Within MACE-MPA-0 (machine-learned potential), In3Al3P2As4 (space group P3m1) is found to have an enthalpy of formation of -0.3 eV atom⁻¹.
Within rev-vdW-DF2, Mg2In (space group I4/mmm) is found to have an enthalpy of formation of -0.1 eV atom⁻¹.
MoRuAu (space group I4mm) was studied in optB88-vdW, where its enthalpy of formation equals 0.2 eV atom⁻¹.
Within DFT-LDA, La2PtS (space group R-3m) is found to have an enthalpy of formation of -1.6 eV atom⁻¹.
Within DFT-LDA, Mg2CdZnO4 (space group R3m) (remark: doubtful: it includes the strain energy of another functional's geometry) is found to have an enthalpy of formation of -2.3 eV atom⁻¹.
Within PET-MAD-S 1.6 (machine-learned potential), Rb2PdF2Br2 (space group Pmm2) is found to have an enthalpy of formation of -1.9 eV atom⁻¹.
In3GaNAs3 (space group P3m1) was studied in r²SCAN+SOC, where its enthalpy of formation equals -0.2 eV atom⁻¹.
TaNb6Ag (space group Pm-3) was studied in MACE-MPA-0 (machine-learned potential), where its enthalpy of formation equals 0.1 eV atom⁻¹.
In6AlN7 (space group I-4m2) was studied in r2SCAN meta-GGA (remark: doubtful: two programs disagree under PBEsol), where its enthalpy of formation equals -0.3 eV atom⁻¹.
Within PET-OMAD-S (machine-learned potential), Ca3Al2S6 (space group R3) is found to have an enthalpy of formation of -1.5 eV atom⁻¹.
MgCuGaSe3 (space group Cm) was studied in DFT (PBEsol), where its enthalpy of formation equals -0.7 eV atom⁻¹.
ZnC2N2S2 (space group C2/m) was studied in r²SCAN+rVV10, where its enthalpy of formation equals 0.0 eV atom⁻¹.
BaCrNiAs2 (space group I-4m2) was studied in PET-OMat-S (machine-learned potential), where its enthalpy of formation equals -0.6 eV atom⁻¹.
ordered Mg0.5Zn0.5Se (space group P-4m2) was studied in SCAN+rVV10, where its enthalpy of formation equals -1.1 eV atom⁻¹.
Within MS2, CaLiScIn (space group F-43m) (remark: doubtful: it includes the strain energy of another functional's geometry) is found to have an enthalpy of formation of -0.2 eV atom⁻¹.
Within HSE06 hybrid DFT, Lu2ZrRh (space group P4/mmm) is found to have an enthalpy of formation of -0.5 eV atom⁻¹.
CsBe4As3 (space group P4/mmm) was studied in r2SCAN meta-GGA, where its enthalpy of formation equals -0.4 eV atom⁻¹.
ZrTaO4F (space group P2221) was studied in DFT (PBEsol), where its enthalpy of formation equals -3.2 eV atom⁻¹.
Within DFT (PBEsol), FeNiO3 (space group R-3) (remark: doubtful) is found to have an enthalpy of formation of -1.1 eV atom⁻¹.
La2AuZnAg2 (space group Cm) was studied in DFT (PBEsol), where its enthalpy of formation equals -0.5 eV atom⁻¹.
CdSnPAs (space group Cc) was studied in DFT-LDA, where its enthalpy of formation equals -0.1 eV atom⁻¹.
TaW2ReP4 (space group C2) was studied in WC (remark: doubtful: it includes the strain energy of another functional's geometry), where its enthalpy of formation equals -0.5 eV atom⁻¹.
LiZrIrSn (space group F-43m) was studied in DFT (PBEsol), where its enthalpy of formation equals -0.8 eV atom⁻¹.
Within rev-vdW-DF2, Ga2Al3As5 (space group R3m) (remark: doubtful: it includes the strain energy of another functional's geometry) is found to have an enthalpy of formation of -0.4 eV atom⁻¹.
Within HSE06 hybrid DFT, Ta3Hg (space group Pm-3n) is found to have an enthalpy of formation of 0.2 eV atom⁻¹.
Sc2MoGa3 (space group R-3m) was studied in SCAN (remark: doubtful: it includes the strain energy of another functional's geometry), where its enthalpy of formation equals -0.5 eV atom⁻¹.
Within MS2, Al2SiTe (space group I-42d) (remark: doubtful: it includes the strain energy of another functional's geometry) is found to have an enthalpy of formation of -0.2 eV atom⁻¹.
Sb3Al2AsN2P2 (space group Cm) was studied in PET-OMAD-S (machine-learned potential), where its enthalpy of formation equals 0.0 eV atom⁻¹.
RbKMgCl4 (space group I4mm) was studied in DFT (PBEsol), where its enthalpy of formation equals -2.0 eV atom⁻¹.
Within DFT-LDA, HfGe3S2Se6 (space group Pm) is found to have an enthalpy of formation of -0.5 eV atom⁻¹.
Within DFT-LDA, PtSe (space group P42/mmc) is found to have an enthalpy of formation of -0.2 eV atom⁻¹.
Cr3Si-type Ti3Hg was studied in SevenNet-0 (machine-learned potential), where its enthalpy of formation equals -0.1 eV atom⁻¹.